Computed values

DFT (LDA) run on RuCoSi₄ in P4/mmm finished: average volume per atom = 13.3 Å³/atom
MACE-MPA-0 (machine-learned potential) run on AgO in P42/mmc, neutral Ag vacancy, 32-atom cell, O-rich finished: energy of formation = 0.60 eV
DFT (PBE) run on TiMoN2 in P-6m2, (11-20) surface, 5.7 Å film (remark: doubtful: it includes the strain energy of another functional's geometry) finished: surface energy σ = 2.61 J/m^2
DFT (PBE) run on hexagonal diamond Si in P63/mmc, (10-10) surface, 16.7 Å film, hydrogen-capped finished: γ (relative to bulk and molecular H₂) = 0.146 J/m^2